Simulation summary

Cs3Bi2Br9 (space group P-3m1) / r²SCAN+D3(BJ)-ATM / theoretical electronic band gap: 2.82 eV [experiment: band gap = 2.56 eV (undoped)]